Calculated properties

crystal	symmetry	system	functional	remark	result	measured
ZrTi3O8	P2	+1.6% uniaxial strain along [001], other dimensions held	SCAN	-	hole effective mass (harmonic mean over directions) 2.010 m_0	-
monoclinic ordered Ge0.375Si0.625	Cm	+2% uniaxial strain parallel to [100]	DFT (PBEsol)	-	electron effective mass 0.28 m_0	-
trigonal ScLuO3	P3m1	(0001)-plane biaxial strain: +1.2%	DFT (PBE)	-	cell volume per atom 12 Å3/atom	-
KBiSn2O6	C2/m	-	DFT (PBE)	without LO-TO splitting	highest optical phonon frequency at Γ 691 cm-1	-
Fe3Co5B4	Amm2	+3% uniaxial strain along [010]	DFT (PBE)	-	net spin moment 0.9 μ_B/atom	-
InBSbAs	P3m1	-	PET-OMat-S (machine-learned potential)	-	formation energy from the elements 0.2 eV atom⁻¹	-
Al3AsSe3	R3m	-	PET-OMat-S (machine-learned potential)	-	C11 59.78 GPa; C12 49.90 GPa; C13 24.17 GPa; C33 27.11 GPa; C44 4.56 GPa	-
alpha-cesium lead bromide	-	-1.6% uniaxial strain parallel to [111]	r2SCAN meta-GGA	-	a 5.938 Å; ρ 4.601 g/cm³; mean NN distance 3.208 Å; minimum first-shell coordination distance d_min of Pb 2.969 Å; longest Pb–neighbour distance in the first coordination sphere 2.969 Å; mean lateral strain ε_lat 0.638 %	unstrained CsPbBr3 (cubic perovskite, Pm-3m): a = 5.874 Å; unstrained CsPbBr3 (orthorhombic, Pnma): density = 4.87 g/cm³ (300 K)
orthorhombic ordered Si0.5Ge0.5	I212121	-	Tersoff (force field)	-	cell volume per atom 21 Å3/atom	-
rhombohedral ordered ZnS0.6Te0.4	R3m	-3% uniaxial deformation along [11-20], cell otherwise fixed	PET-MAD-S 1.6 (machine-learned potential)	-	ΔE vs. the undeformed cell 7.301 meV/atom; longitudinal stress in uniaxial tension (+) or compression (−) -3.404 GPa	-
spinel CuCr2Se4	-	-0.8% uniaxial strain parallel to [001]	CHGNet 0.3.0 (machine-learned potential)	-	ΔE vs. the undeformed cell 0.095 meV/atom; longitudinal stress in uniaxial tension (+) or compression (−) -0.217 GPa	-
Mg2CdZnO4	P4/mmm	at 6 GPa	RPBE	-	computed band gap 0.4 eV	-
rock-salt LaTe	Fm-3m	-	r2SCAN meta-GGA	-	density of states within about 0.2 eV of the Fermi energy 0.685 states/eV per atom; mean carrier speed at the Fermi energy 6.584 10⁵ m/s; G_Hill 23.02 GPa; modulus of elasticity (Hill average) 60.98 GPa; C11 144.7 GPa; C12 14.59 GPa	-
Nb3WO8	Cmmm	-	PET-OMat-S (machine-learned potential)	-	lowest optical phonon frequency at Γ (imaginary shown as negative) 94.63 cm-1	-
trigonal ordered W0.5Mo0.5S1.5Se0.5	P3m1	(0001)-plane biaxial strain: +2%	GFN1-xTB (tight binding)	-	hole effective mass (harmonic mean over directions) 0.596 m_0; ΔE vs. the undeformed cell 8.702 meV/atom; mean in-plane stress (negative in compression) 3.799 GPa	-
monoclinic ordered ZnIn0.5Al1.5O4	Cm	(100)-plane biaxial strain: -1.5%	DFT (PBE)	-	a 17.45 Å; cell length b 3.132 Å; lattice constant c 5.463 Å; ρ 5.088 g/cm³; mean NN distance 1.920 Å; minimum first-shell coordination distance d_min of Al 1.800 Å	-
trigonal CaCuNiF6	P-31c	-	PBE+U	-	formation energy from the elements -2.8 eV atom⁻¹	-
cubic ordered InSb0.25P0.75	P-43m	(001)-plane biaxial strain: +1.6%	GFN1-xTB (tight binding)	-	ΔE vs. the undeformed cell 2.561 meV/atom; mean in-plane stress (negative in compression) 0.917 GPa	-
Zr2SiGe	Pmn21	-3% biaxial strain in the (001) plane	DFT-LDA	-	density of states within about 0.2 eV of the Fermi energy 0.263 states/eV per atom; ΔE vs. the undeformed cell 33.53 meV/atom; mean in-plane stress (negative in compression) -10.86 GPa	-
cubic AgAl3	Pm-3m	-	DFT (PBE)	-	ρ 4.624 g/cm³; mean NN distance 2.883 Å; a 4.078 Å; mean bond length between the Ag site and its 12 nearest neighbours 2.883 Å	-
rhombohedral Pr2Co14Al3	R-3m	-	DFT (PBE)	-	a 8.439 Å; lattice constant c 12.40 Å	-
cubic PtCu3	Pm-3m	-	PW91	-	density of states within about 0.2 eV of the Fermi energy 0.414 states/eV per atom; mean carrier speed at the Fermi energy 5.499 10⁵ m/s	-
rhombohedral LaLuSc2O6	R32	-	r2SCAN meta-GGA	-	electron effective mass 0.75 m_0	-
trigonal ordered Mg0.5Zn0.5O	P3m1	-	vdW-DF-C09	-	formation energy from the elements -2.2 eV atom⁻¹	-